DFT results

r2SCAN meta-GGA predicts that a Ga atom (bonded to 4 O; 3.87 Å from the defect) at an O vacancy (charge 0; the missing O was bonded to 3 Ga; nearest metals Ga at 1.5 Å, Ga at 1.6 Å, Ga at 2.8 Å, Ga at 3.1 Å and Ga at 3.7 Å) in amorphous Ga-Zn oxide (Ga:Zn = 5:1) (remark: such values missed their lab check; a learned potential made the glass) has a quadrupole interaction constant C_Q of the ⁷¹Ga nucleus of -34.2 MHz and an EFG asymmetry parameter η of 0.28.
r2SCAN meta-GGA predicts that a Ga atom (bonded to 4 O; 3.58 Å from the defect) at an O vacancy with one H 4.3 Å away (charge +1; as H on metal; the missing O was bonded to 1 In and 2 Ga; the metals nearest to the vacant site are Ga at 1.9 Å, In at 2.0 Å, Ga at 2.3 Å, In at 2.9 Å and Ga at 3.5 Å) in In-Ga-O in the amorphous phase (In:Ga at. ratio 1:2) (remark: such values missed their lab check; a learned potential made the glass) has a quadrupole interaction constant C_Q of the ⁷¹Ga nucleus of -19.8 MHz and an EFG asymmetry parameter η of 0.69.
LAK on r2SCAN geometries predicts that a Ga atom (bonded to 4 O; to 5 O without the defect; 3.10 Å from the defect) at interstitial H (charge +1; as a hydroxyl; nearest metals Ga at 2.4 Å, Zn at 2.5 Å, Zn at 2.6 Å, Ga at 2.7 Å and Ga at 3.0 Å) in Ga-Zn-O in the amorphous phase (Ga:Zn at. ratio 2:1) (remark: such values missed their lab check; a learned potential made the glass; includes a lasting rearrangement of the glass) has a quadrupole interaction constant C_Q of the ⁷¹Ga nucleus of -11.8 MHz.
HSE06 on r2SCAN geometries predicts that a Ga atom (neighbours O at 1.76, 1.82, 1.85 and 1.88 Å; nearest metal Ga at 3.05 Å; 2.88 Å from the defect) at an O vacancy (charge +2; the missing O was bonded to 2 Ga; nearest metals Ga at 2.7 Å, Ga at 2.7 Å, Ga at 2.9 Å, Ga at 2.9 Å and Ga at 3.4 Å) in amorphous In-Ga oxide (In:Ga = 1:5) (remark: such values missed their lab check; a learned potential made the glass; includes a lasting rearrangement of the glass; the sign means little, as η is near 1) has a quadrupole interaction constant C_Q of the ⁷¹Ga nucleus of -18.5 MHz and an EFG asymmetry parameter η of 0.97.
LAK on r2SCAN geometries gives a Ga atom (bonded to 6 O; 2.43 Å from the defect) at interstitial H (charge +1; as a hydroxyl; nearest metals Ga at 2.4 Å, Ga at 2.4 Å, Ga at 2.5 Å, Ga at 2.5 Å and Ga at 2.6 Å) in amorphous Ga2O3 (remark: such values missed their lab check; a learned potential made the glass) a quadrupole interaction constant C_Q of the ⁷¹Ga nucleus of -18.7 MHz.
r2SCAN meta-GGA predicts that a Ga atom (with a share of the trapped electrons; neighbours O at 1.95, 2.01, 2.03 and 2.07 Å; nearest metal Ga at 2.54 Å; 1.68 Å from the defect) at an O vacancy (charge 0; the missing O was bonded to 2 Ga; nearest metals Ga at 1.7 Å, Ga at 1.7 Å, Zn at 2.7 Å, Ga at 2.9 Å and Zn at 3.1 Å) in amorphous In-Ga-Zn oxide (In:Ga:Zn = 1:4:1) (remark: such values missed their lab check; a learned potential made the glass) has a quadrupole interaction constant C_Q of the ⁷¹Ga nucleus of -11.4 MHz and an EFG asymmetry parameter η of 0.39.
r2SCAN meta-GGA predicts that a Ga atom (bonded to 4 O; 3.48 Å from the defect) at an O vacancy holding one H (charge -1; as H on metal; the missing O was bonded to 2 Ga and 1 Zn; nearest metals Ga at 1.4 Å, Ga at 2.0 Å, Zn at 2.0 Å, Ga at 3.3 Å and Ga at 3.5 Å) in amorphous Ga-Zn oxide (Ga:Zn = 1:1) (remark: such values missed their lab check; a learned potential made the glass; metals trap two of the electrons; includes a lasting rearrangement of the glass) has a quadrupole interaction constant C_Q of the ⁷¹Ga nucleus of -14.7 MHz and an EFG asymmetry parameter η of 0.47.
LAK on r2SCAN geometries gives a Ga atom (neighbours O at 1.85, 1.91, 1.99, 2.00 and 2.02 Å; nearest metal In at 3.04 Å; 2.62 Å from the defect) at interstitial H (charge +1; as a hydroxyl; nearest metals In at 2.6 Å, In at 2.6 Å, Ga at 2.6 Å, Ga at 2.7 Å and In at 3.0 Å) in amorphous In-Ga-Zn oxide (In:Ga:Zn = 3:2:1) (remark: such values missed their lab check; a learned potential made the glass) a quadrupole interaction constant C_Q of the ⁷¹Ga nucleus of -14.6 MHz and an EFG asymmetry parameter η of 0.85.
LAK on r2SCAN geometries predicts that a Ga atom (bonded to 4 O; 3.08 Å from the defect) at interstitial H (charge +1; as a hydroxyl; nearest metals Zn at 2.3 Å, Ga at 2.6 Å, In at 2.6 Å, In at 2.7 Å and Ga at 2.9 Å) in amorphous 2:3:1 indium-gallium-zinc oxide (remark: such values missed their lab check; a learned potential made the glass) has a quadrupole interaction constant C_Q of the ⁷¹Ga nucleus of 17.0 MHz.